Calculated properties

Pd2In3 (space group P63/mmc) by optB88-vdW (remark: doubtful) → density of states within about 0.2 eV of the Fermi level 0.474 states/eV per atom
Pd2Pb (space group P63/mmc), biaxially strained by +1% in the (0001) plane by r2SCAN meta-GGA → volume 18 Å³/atom
Na2CdBr4 (space group Cmmm), -0.75% uniaxial strain parallel to [001] by DFT (PBEsol) → onset of strong absorption (10 per μm) 4.163 eV, reflectance at 589 nm 10.89 %, refractive index at 589 nm 1.985, extinction coefficient at 589 nm 0.000, refractive index at 193 nm 2.330, extinction coefficient at 193 nm 1.285
Ti3Ni3Si2Ge (space group P-6) by r2SCAN meta-GGA → density 6.266 g/cm³, mean distance to the nearest neighbour 2.419 Å, lattice constant a 6.121 Å, lattice constant c 3.663 Å, mean distance from the Ni site to its 4 nearest neighbours 2.363 Å